First-principles data

LAK on r2SCAN geometries run on amorphous InGaZnO4 of low density (5.24 g/cm³), O atom (bonded to 1 In, 1 Ga and 1 Zn; 2.69 Å from the defect) at an O vacancy (charge 0; the missing O was bonded to 1 In, 1 Ga and 1 Zn; nearest metals In at 1.4 Å, Ga at 1.4 Å, Zn at 2.6 Å, Zn at 3.4 Å and Zn at 3.5 Å) (remark: such values missed their lab check; a learned potential made the glass) finished: quadrupole coupling C_Q of ¹⁷O = 4.95 MHz